r2SCAN+rVV10 gives a surface Al atom (bonded to 6 Ru and 3 Al, and to 2 C of the adsorbate; 0.3 Å below the adsorbate-free surface's top heavy atom) beside intact adsorbed NiCp2 on RuAl(110) (clean surface) (surface coverage 1.00 nm⁻²) (remark: partly dissociated, with a bond stretched by over 18%) a length of the shortest aluminum–ruthenium bond of 2.37 Å, a distance from Al to its farthest bonded Ru neighbor of 2.59 Å, a lower end of the Al–Al bond-length range of 2.75 Å, a longest Al–Al bond length of 2.99 Å and a surface–adsorbate Al–C bond length of 2.09 Å.